formula, space group, system, theory, remark, result
D024 Pt3Ti, -, "Si incorporated on the Pt sublattice (Si_{Pt}) (site 2 of 2), substituted fraction x = 1/24", DFT-r2SCAN, -, substitution energy 0.70 eV
AuCuSn2, P-3m1, "neutral Sn vacancy (next to 6 Au), 36-atom cell, from the pure elements", DFT-r2SCAN, doubtful, formation energy 0.99 eV
SrAgAuSiTe3Se, P1, -, PET-OMat-S (machine-learned potential), -, shear modulus (Hill average) 7.76 GPa; Young's modulus (Hill average) 20.52 GPa; highest zone-centre vibration of the computed cell 381.8 cm⁻¹; Poisson's ratio (Hill average) 0.322; longitudinal speed of sound in a polycrystal 2.253 km/s; transverse speed of sound in a polycrystal 1.154 km/s
AlZr3Hf2, "Amm2, #38", -, rMS-RPBEl, -, formation energy -0.13 eV per atom